Calculated properties

Q: What does r2SCAN+rVV10 give for atomic manganese at the coherent boundary between (111)-oriented Cu and two-layer h-BN (solute coverage 1 atom per 0.66 nm², 1:1 coincidence cell, 0° rotation, BN strained 0.7% and 0.7%) (remark: the same calculation in r2SCAN missed its lab check; an idealized interface, with no sites tried inside the BN)?
A: The Rice-Wang change in the work of separation per solute atom (negative if embrittling) (solute on the Cu fracture surface) is -0.06 eV and the change in the work of separation per area (solute on the Cu fracture surface) is -0.01 J/m².

Task: estimate the scalar-relativistic ωB97M-V result for a pair of neutral In and Ir atoms in vacuum (lowest-energy electronic solution found, head-on encounter, energy as ECM) (remark: not checked against measurements).
Answer: distance of closest approach (at 300 eV) 0.994 Å, distance of closest approach (at 1000 eV) 0.748 Å and distance of closest approach (at 3000 eV) 0.551 Å

Q: What does CCSD(T)//PBE0-D3(BJ) give for the gas-phase reaction CrO2Cl2 + HF → CrO2FCl + HCl (remark: not checked against measurements; the program warned about an electronic state)?
A: The reaction enthalpy at 298 K is 14.0 kJ/mol.

Q: What does transition-state theory on optB88-vdW//r2SCAN+rVV10 give for MoO2Br2 adsorbed on a full inhibitor layer of bis(dimethylamino)dimethylsilane (bound by SiMe2(NMe2)2 + H* → SiC4H12N* + C2H7N; 1.8 per nm²), less one molecule per cell, on amorphous Al₂O₃ surface with an OH density of 7.2 nm⁻² (surface cell area 1.11 nm²) (remark: not checked against measurements; one patch of a glass that a learned potential made; the slab has a lower form; with estimated vibrations)?
A: The Arrhenius activation energy of molecular desorption (400 °C) is 1.43 eV, the log10 of the rate constant of molecular desorption in s⁻¹ (250 °C) is 4.6, the log10 of the rate constant of molecular desorption in s⁻¹ (400 °C) is 7.7 and the log10 of the rate constant of molecular desorption in s⁻¹ (550 °C) is 9.6.

Task: estimate the r2SCAN molecular dynamics result for a struck Ge lattice atom in Ge [Fd3̄m, No. 227] (primary knock-on atom with 4 bonds to germanium, 0 K simulation cell of 144 atoms, launched roughly 3° off [100] and 52° from head-on toward a bonded neighbor, launch line passing 1.9 Å from the germanium atom 1.5 Å ahead) (remark: not checked against measurements; from the kinematics of one head-on collision with a free atom).
Answer: minimum H ion energy to give the threshold recoil (for any lasting damage) 304 eV, minimum He ion energy to give the threshold recoil (for any lasting damage) 82.8 eV, minimum B ion energy to give the threshold recoil (for any lasting damage) 36.4 eV, minimum F ion energy to give the threshold recoil (for any lasting damage) 24.9 eV, minimum Ar ion energy to give the threshold recoil (for any lasting damage) 17.9 eV and minimum As ion energy to give the threshold recoil (for any lasting damage) 16.4 eV

Task: estimate the PBE0-D3(BJ)//ωB97X-D3(BJ) result for the gas-phase dissociation ZnMe(OSiMe3) → ZnMe + OSiMe3 (remark: not checked against measurements).
Answer: bond dissociation energy at 0 K 4.42 eV

Q: What does r2SCAN give for Al_Si–Ge_Si in alpha-quartz SiO₂ [P3₂21, No. 154] (charge -1, C1 symmetry, atom: the defect's Al, with 4 O as neighbours)?
A: The on-site force constant (stiffest axis, with all other atoms held) is 34.4 eV/Å², the on-site force constant (middle axis, with all other atoms held) is 30.6 eV/Å² and the on-site force constant (softest axis, with all other atoms held) is 28.4 eV/Å².

Q: What does r2SCAN with HSE06 band edges give for Feᵢ in ZnInGaO₄ [R3m, No. 160] (optimal growth conditions for doping, Fe at 0 eV on a chemical-potential scale where the pure element is 0) (remark: a lower state may be missing; the guest may have taken a host atom's site; an unsure finite-size correction; not checked against measurements)?
A: The formation energy with Fermi level at valence band top (charge +3) is -4.92 eV and the formation energy with Fermi level in mid gap is -0.38 eV.

Task: estimate the r2SCAN+rVV10 result for one Pt atom on a perfect GaSe monolayer without a substrate (transition state for permeation through the layer).
Answer: deformation energy of the sheet 2.60 eV

Task: estimate the r2SCAN ΔSCF on r2SCAN+rVV10 geometries result for a C atom (in C2H6Si; bonded to 3 H and Si) of the adsorbed product of the step SiMe3* → SiMe2* + Me* (earlier: SiMe3(NMe2) dissociates at its bond to NMe2) on bare (0001)-oriented ruthenium surface (areal coverage of 0.99 per square nanometer) (remark: its lab check passed, but had no case like this; the product may have lower forms).
Answer: core-level C 1s binding energy (from the Fermi level, calibrated to one measured line) 283.90 eV

Task: estimate the ωB97M-V//ωB97X-D3(BJ) result for gaseous V(NEtMe)4 (name: tetrakis(ethylmethylamido)vanadium).
Answer: V 3d share of the extra electron's orbital in the relaxed anion 65 %, N 2p share of the extra electron's orbital in the relaxed anion 26 %, H 1s share of the extra electron's orbital in the relaxed anion 4 % and root-mean-square radius of the extra electron's orbital in the relaxed anion 1.7 Å

Q: What does HSE06 + Boltzmann transport with a constant mean free path give for TiNiSi-type LaPtSn [Pnma] (r2SCAN structure, axes b < a < c) (remark: the same calculation in r2SCAN missed its lab check; the mean Hall coefficient's sign depends on the scattering that is assumed; so anisotropic that a polycrystal's value can lie far from the mean)?
A: The apparent carrier density from the size of the mean Hall coefficient at 295 K is 5.61 ×10²² cm⁻³ and the Hall mobility at 295 K per nm of mean free path is 0.524 cm²/(V s).

Q: What does harmonic transition-state theory on rev-vdW-DF2 give for the elementary step cyclo[CH₂CHCHCHCHCHCHCH]* + O* -> cyclo[CHCHCHCHCHCHCHCH]* + OH* on the Cu(111) surface (remark: this method missed its lab check on barriers)?
A: The log10 of the forward rate constant in s⁻¹ (200 °C, per site at unit coverages) is 9.2, the log10 of the forward rate constant in s⁻¹ (300 °C, per site at unit coverages) is 9.9, the log10 of the forward rate constant in s⁻¹ (400 °C, per site at unit coverages) is 10.4 and the log10 of the backward rate constant in s⁻¹ (300 °C, per site at unit coverages) is 3.1.

Q: What does PBE0-D3(BJ)//ωB97X-D3(BJ) give for the gas-phase dissociation GaMe2(SiH3) → GaMe2 + SiH3 (remark: not checked against measurements)?
A: The bond dissociation energy at 0 K is 2.88 eV.

Q: What does scalar-relativistic r2SCAN give for an isolated pair of neutral O and Xe atoms (lowest electronic state found, spin-unrestricted)?
A: The net number of unpaired spins (0.2 Å apart) is 2, the net number of unpaired spins (0.25 Å apart) is 2, the net number of unpaired spins (0.3 Å apart) is 0.00, the net number of unpaired spins (0.35 Å apart) is 0.00, the net number of unpaired spins (0.4 Å apart) is 0.00 and the net number of unpaired spins (0.45 Å apart) is 0.00.

Task: estimate the RPBE result for NiAl [Pm3̄m, No. 221] (fully relaxed (112)[1̄1̄1] shear deformation) (remark: the same calculation in r2SCAN missed its lab check).
Answer: ideal shear strength (first peak of the true stress) 7.34 GPa